1. Rh3Ru overlayer on Ru-covered Pt(111) (strain +0.5%): RPBE with the computational hydrogen electrode η(ORR) 1.53 V
2. Pt overlayer on Pd/Rh(111) (−1% applied strain): RPBE with the computational hydrogen electrode η(ORR) 0.367 V, η(HER) 0.15 V
3. Pt(111)-supported Pt3Rh overlayer (strain −2%): RPBE with the computational hydrogen electrode η(ORR) 0.776 V, η(HER) 0.22 V